First-principles data

Formula	Space group	Case	Theory	Share of the ballistic conductance (layer 18 from the top, Al) [%]
CuAl$_2$	No. 140	free-standing (101) slab, 1.12 nm thick,, conduction along [1-1-1] at 300 K, partitioned by atomic-sphere projection weights, slab of 18 atomic layers cleaved to leave Al 0.34 Å above the underlying Cu plane on each face, ordered array of 4.3 H adatoms per nm² on the upper face	r²SCAN	3.7